CdBe$_{3}$Se$_{3}$Te (space group R3m) was studied in SevenNet-l3i5 (machine-learned potential), where its K$_{0}$ equals 56 GPa.
InGa2AlAs3P (space group Cm) was studied in DFT-PBEsol, where its atomic volume equals 23.3 Å³/atom.
Within hybrid DFT (HSE06), Ti$_{3}$Co$_{2}$Ga (space group P4/mmm) is found to have a ΔH$_{f}$ of -0.23 eV atom⁻¹.
Cs2PbCl2At2 (space group I4/mmm) (+1% uniaxial strain along [110]) was studied in PET-MAD-S 1.6 (machine-learned potential), where its atomic volume equals 46.0 Å³/atom.